Calculated properties

Q: What does r²SCAN+rVV10 give for Sc₄GeSe₃ (I4/mmm)?
A: The shear modulus is 58 GPa and the Young's modulus E is 142 GPa.

Q: What does DFT (r2SCAN) give for Rb2CoSi3O9 (P63/m)?
A: The shear modulus is 59 GPa and the Young's modulus E is 147 GPa.

Q: What does DFT (r2SCAN) give for rubidium aluminum oxide (Rb₃AlO₃) (C2/m)?
A: The shear modulus is 14 GPa and the Young's modulus E is 37 GPa.

Task: estimate the r²SCAN+rVV10 result for CsY₅Ni₄Bi₄Te₂ (P-3m1).
Answer: shear modulus 37 GPa and Young's modulus E 91 GPa

Task: estimate the r²SCAN+rVV10 result for cadmium phosphide (CdP₂) (P4₁2₁2).
Answer: shear modulus 29 GPa and Young's modulus E 77 GPa

Task: estimate the DFT (r2SCAN) result for ruthenium silicide (Ru₅Si₃) (Pbam).
Answer: shear modulus 123 GPa and Young's modulus E 319 GPa

Q: What does DFT (r2SCAN) give for lithium nickel tin oxide (Li₄NiSn₄O₁₂) (C2/m)?
A: The shear modulus is 57 GPa and the Young's modulus E is 144 GPa.

Task: estimate the r²SCAN+rVV10 result for CdSiN₂ (Pna2₁).
Answer: shear modulus 96 GPa and Young's modulus E 248 GPa

Q: What does DFT (r2SCAN) give for Y4Ir2CuAg (P4/mmm)?
A: The shear modulus is 37 GPa and the Young's modulus E is 100 GPa.

Q: What does r²SCAN+rVV10 give for OsSiS (Pmn2₁)?
A: The shear modulus is 138 GPa and the Young's modulus E is 334 GPa.

Q: What does DFT (r2SCAN) give for B2 CuBe?
A: The shear modulus is 81 GPa and the Young's modulus E is 206 GPa.

Task: estimate the DFT (r2SCAN) result for intermetallic Ti₅Ag₄ (I4/mmm).
Answer: shear modulus 44 GPa and Young's modulus E 118 GPa

Q: What does DFT (r2SCAN) give for Ba₂ZnO₂F₂ (Cmce)?
A: The shear modulus is 34 GPa and the Young's modulus E is 87 GPa.

Task: estimate the DFT (r2SCAN) result for yttrium germanide (Y₅Ge₄) (Cmce).
Answer: shear modulus 29 GPa and Young's modulus E 76 GPa

Task: estimate the DFT (r2SCAN) result for CuAlSi₂O₆ (C2/c).
Answer: shear modulus 80 GPa and Young's modulus E 205 GPa

Task: estimate the r²SCAN+rVV10 result for K3Na2In4I9 (Immm).
Answer: shear modulus 8 GPa and Young's modulus E 20 GPa